{"formula": "HCOOH(ads) → HCOO(ads) + H(ads) on Mo(110) at a CO precoverage of 10.7 nm⁻²", "case": "1.12 nm² cell", "xc": "RPBE//rev-vdW-DF2", "remark": "not checked against measurements", "ΔE_rxn (species adsorbed separately) [eV]": -0.57}
{"formula": "a-InGaO (In:Ga = 1:5)", "case": "Ga atom (bonded to 5 O at 1.88 to 2.03 Å), defect-free, quenched sample 3", "xc": "r2SCAN", "remark": "such values missed their lab check; a learned potential made the glass", "⁷¹Ga QCC (C_Q) [MHz]": 10.0, "asymmetry parameter of the nuclear quadrupole interaction": 0.40}
{"formula": "layered hexagonal (held flat) AlN with Ca on 16.7% of the cation sites and Zr on 16.7% of the cation sites", "case": "clamped to the wurtzite phase's (0001) plane at +3% biaxial strain, one quasi-random Al32Ca8Zr8N48 cell", "xc": "r2SCAN+rVV10", "cell volume divided by the number of cation sites [Å³]": 22.67, "ratio of the c to the a lattice parameter": 1.327, "(σ_xx + σ_yy)/2 with z along the plane normal, tensile positive [GPa]": -8.0}
{"formula": "surface reaction Ir(hfac)(CO)2* -> Ir(hfac)(CO)* + CO* over the (111) facet of Ir precovered with 15.5 Zn per nm²", "case": "1.61 nm² cell, hfac: hexafluoroacetylacetonate", "xc": "r2SCAN+rVV10//rev-vdW-DF2", "remark": "the same calculation in rev-vdW-DF2 missed its lab check on clean surfaces' barriers; it binds differently on the clean surface", "difference in gas-referenced transition-state energy between the covered and clean surfaces (covered − clean) [eV]": 2.90}
{"formula": "reaction Ni(EtCp)2* → Ni(cyclo[C(CHCH3)CHCHCHCH])(EtCp)* + H* on Ni/Si-terminated NiSi(010) (axes b < a < c)", "xc": "r2SCAN+rVV10//rev-vdW-DF2", "remark": "the same calculation in rev-vdW-DF2 missed its lab check", "transition-state energy relative to the adsorbed reactant [eV]": 0.80, "transition-state energy referenced to the vapour-phase reactant [eV]": -1.57}
{"formula": "O vacancy with added F near the interface of SiO2 on the polar faces of 4H-SiC", "case": "3.1 Å into the amorphous SiO2 from interface 1, the Si face, (0001), of 4H-SiC against SiO2", "xc": "HSE06", "remark": "one site in one model", "net spin magnetic moment in charge state -1 [μB]": 0.00, "d_min of the F atom (bond to Si, q = -1) [Å]": 1.724, "IAO partial charge on F (charge state -1) [e]": -0.59}
{"formula": "RuCp2 adsorbed on bare tetragonal W2N(001), of the β-Mo2N type", "case": "coverage 0.68 per nm², intact", "xc": "r2SCAN+rVV10", "remark": "partly dissociated, with a bond stretched by over 18%; the surface is metastable, as it has a lower form", "surface distortion energy [eV]": 1.11, "adsorbate deformation energy [eV]": 10.10, "interaction energy of adsorbate and substrate frozen in their adsorbed geometries [eV]": -15.33, "nonlocal vdW term of the adsorption energy [eV]": -1.23}
{"formula": "AlN", "sg": "P63mc", "case": "ordered alloy with B on 1 of 8 Al sites, wurtzite structure, neutral Al7BN8 cell of symmetry P3m1, in tension along [0001], other stresses relaxed", "xc": "r2SCAN", "remark": "the structure may change to another form before the highest stress", "tensile stress (true) at 19.1% extension [GPa]": 34.0, "tensile stress (true) at 20.3% extension [GPa]": 33.0, "tensile stress (true) at 21.6% extension [GPa]": 31.0}
{"formula": "monoclinic gallium(III) oxide", "case": "Zr–O complex (Zr_Ga–O_i), charge 0, spin 1/2, on the Ga site with 6 O at a mean 2.00 Å, about C1 symmetry, nucleus: Zr with 7 O at 2.05 to 2.24 Å, part of the defect, 2.08 Å from the atom with the most spin", "xc": "PBEsol on HSE06 geometries", "remark": "this charge is never the stable one; the isotropic part lacks core polarization", "Zr-91 spin-dipolar hyperfine constant A_dip (A∥ = A_iso + 2A_dip) [MHz]": -0.80}
{"formula": "gas-phase oxidative addition NbCp(CO)3 + CH3OH → NbH(CH3O)Cp(CO)3", "xc": "PBE0-D3(BJ)//ωB97X-D3(BJ)", "remark": "the same calculation in ωB97M-V missed its lab check on transition metals' reaction enthalpies", "ΔH_r(T = 298 K) [kJ/mol]": -60.7}
{"formula": "the gas-phase addition RuOF4 + N2H4 → Ru(NH2NH)(OH)F4", "xc": "ωB97M-V//ωB97X-D3(BJ)", "κ(Eckart, 100 °C) at the highest triplet-path TS": 1, "κ(Eckart, 200 °C) at the highest triplet-path TS": 1, "κ(Eckart, 300 °C) at the highest triplet-path TS": 1, "κ(Eckart, 400 °C) at the highest triplet-path TS": 1}
{"formula": "bixbyite In2O3", "sg": "Ia-3", "case": "Bi on In's site, C2-symmetric In site, charge +2, no free-carrier scattering, 1e20 defects/cm³, 300 K, relaxation-time approximation", "xc": "PBEsol (partly with r2SCAN force constants) + T-matrix and Boltzmann transport", "remark": "the same calculation in r2SCAN missed its lab check on dopants that give free carriers; the defect's scattering is probably a little low", "frequency below which phonons carry 50% of the heat [THz]": 1.4, "phonon mean free path at 50% cumulative thermal conductivity [nm]": 120}
{"formula": "uncovered (0001) face of ruthenium", "case": "O atom (bonded to C and Si) of intact adsorbed Si(nPr)(OMe)3, coverage 0.63 per nm²", "xc": "r2SCAN on r2SCAN+rVV10 geometries", "Bader charge on O in the ground state [e]": -1.38, "final-state Bader charge of O, including the core-hole charge [e]": -0.79, "adsorbate's uptake of Bader electrons in response to core ionisation (overstates the charge transfer)": 0.38}
{"formula": "low quartz (silicon dioxide)", "case": "Ge–Na complex (Ge_Si–Na_i), charge 0, spin 1/2, about C1 symmetry, nucleus: O with 1 Si at 1.59 Å and 1 Ge at 1.82 Å, 1.82 Å from the atom with the most spin", "xc": "HSE06", "remark": "this charge is never the stable one", "isotropic part of the ¹⁷O hyperfine tensor [MHz]": -127, "axial component of the ¹⁷O hyperfine tensor, (A∥ − A_iso)/2 [MHz]": -27.5, "net spin within the atom's Voronoi cell [electrons]": 0.167, "spin-up minus spin-down s occupation in the atom's PAW sphere [electrons]": 0.015, "p-projected spin magnetization within the atom's PAW sphere [electrons]": 0.132}
{"formula": "hexagonal InN (P63mc) in which Sn substitutes for 1.39% of the In (dopant concentration 4.5×10²⁰ cm⁻³)", "case": "periodic array of neutral dopants, at the undoped r2SCAN lattice, no spin-orbit coupling", "xc": "r2SCAN", "remark": "the same calculation in HSE06 missed its lab check", "ΔE_BM (pristine host, rigid-band model, equal electron density) [eV]": 1.357, "optical mass for the same number of electrons added to the frozen bands of the undoped host [m₀]": 0.334, "unscreened plasma frequency ħω_p (rigid-band model of the undoped host, same electron density) [eV]": 1.36}
{"formula": "a single Ni adatom on monolayer MoSe2", "xc": "transition-state theory on rev-vdW-DF2 with r2SCAN+rVV10's prefactor", "remark": "the same calculation in r2SCAN+rVV10 missed its lab check on barriers", "hopping rate per path in the easiest direction at 25 °C [s⁻¹]": 0.0068, "hopping rate per path in the easiest direction at 100 °C [s⁻¹]": 6.7, "hopping rate per path in the easiest direction at 250 °C [s⁻¹]": 18000, "hopping rate per path in the easiest direction at 400 °C [s⁻¹]": 1.4e+06}
{"formula": "monoclinic ZrO2", "sg": "P21/c", "case": "Cl on O's site next to interstitial O, charge -2, spin 1/2, on the O site with 3 Zr at a mean 2.09 Å, about C1 symmetry, nucleus: Zr with 7 O at 2.06 to 2.28 Å, 3.15 Å from the atom with the most spin", "xc": "DD-PBE0 on HSE06 geometries", "net spin within the atom's Voronoi cell [electrons]": 0.154}
{"formula": "m-hafnia", "case": "S–Sr complex (SO–SrHf), charge +1, spin 1/2, on the O site with 3 Hf at a mean 2.08 Å, about C1 symmetry, nucleus: O with 1 S at 2.03 Å and 3 Hf at 2.15 to 2.21 Å, 2.03 Å from the atom with the most spin", "xc": "HSE06", "remark": "this charge is never the stable one", "isotropic part of the ¹⁷O hyperfine tensor [MHz]": -52.0, "axial component of the ¹⁷O hyperfine tensor, (A∥ − A_iso)/2 [MHz]": -36.7, "eQV_zz/h at the ¹⁷O nucleus [MHz]": -4.55, "nuclear quadrupole coupling asymmetry η": 0.26, "net spin within the atom's Voronoi cell [electrons]": 0.219, "spin-up minus spin-down s occupation in the atom's PAW sphere [electrons]": 0.007}
{"formula": "wurtzite GaN", "sg": "P63mc", "case": "vacancy of Ga next to interstitial F, net spin 1 μB at charge +1 and 2 μB at charge 0", "xc": "DD-r2SCAN", "remark": "the spin is unsure; may be a broken-symmetry spin state; the same atoms are lower as another defect; such values missed their lab check", "E_em^vert (e⁻ capture, initial q = +1) [eV]": 1.72, "vertical photoionisation energy for electron release from charge state 0 [eV]": 2.96, "vertical luminescence energy for valence-band hole capture, initial defect charge 0 [eV]": 0.73, "vertical photoionisation energy for hole release from charge state +1 [eV]": 1.98}
{"formula": "gaseous InC4H12Sb in the saturated vapor over solid In3(C2H6Sb)3(Me)6 (C2H6Sb has SMILES [CH3][Sb-][CH3])", "case": "molecular crystal, space group P21/c, 4 formula units per primitive cell", "xc": "PBE0-D4//rev-vdW-DF2", "remark": "the same calculation in rev-vdW-DF2 missed its lab check on differences between like compounds; melting and decomposition are ignored; this method overstates metal-organics' vapor pressures, on average over tenfold; a very soft mode may overstate the entropy and pressure", "equilibrium mole fraction at the temperature corresponding to a vapor pressure of 1 mmHg": 1.1e-05}
{"formula": "zinc(II) oxide", "sg": "P6_3mc", "case": "Sn substituting for Zn at an undissociated basal screw dislocation, Burgers vector 1/3⟨11-20⟩, line along ⟨11-20⟩, core structure: shuffle set, in the middle of a six-membered ring, one defect per 12.9 Å of line", "xc": "HSE06 on r2SCAN geometries", "remark": "not checked against measurements", "lowest-formation-energy charge state in the dislocation core, E_F at midgap [e]": 2, "thermodynamically stable defect charge state in bulk, midgap Fermi level [e]": 2, "ε(+2/0) − E_VBM,bulk at the core [eV]": 2.32, "bulk defect level (+2/+1) above E_v [eV]": 2.31}
{"formula": "Ni5Al3", "sg": "Cmmm", "case": "random distribution of Ni on the Al sublattice, 6.2 per 100 lattice sites, or 17% of the Al sites, begun with parallel moments", "xc": "LDA on PBEsol geometries", "electronic density of states at the Fermi energy, N(E_F) [states/(eV atom)]": 0.50}
{"formula": "theta-aluminum oxide", "case": "Mg–Mg complex (MgAl–MgAl), charge 0, spin 1, on the Al site with 6 O at a mean 1.93 Å and the Al site with 6 O at a mean 1.93 Å, about Ci symmetry, nucleus: Al with 4 O at 1.73 to 1.82 Å, 1.82 Å from the atom with the most spin, mean of 2 alike", "xc": "DD-PBE0 on HSE06 geometries", "e²qQ/h of ²⁷Al [MHz]": 10.5, "net spin within the atom's Voronoi cell [electrons]": -0.003}
{"formula": "GaN with dual cation substitution by Sr (12.5%) and Zr (12.5%) in the layered-hexagonal (h-BN-type) phase, layers held planar", "case": "stress-free, one quasi-random Ga36Sr6Zr6N48 cell", "xc": "r2SCAN+rVV10", "effective coordination number of nitrogen": 3.3, "average bond length of N [Å]": 1.995}